* Si(100)-(2×1), with one I on each dimer atom, etch step (*Si)2(*SiI)SiI + H(g) → Si-H-Si, with the radical bridging the two atoms whose bond has parted (H• breaking the Si-Si back bond), 1.18 nm² cell: r2SCAN+rVV10 (remark: includes the strain of a crowded layer) zero-point correction to the reaction energy (from the separated reactants to the product) 0.15 eV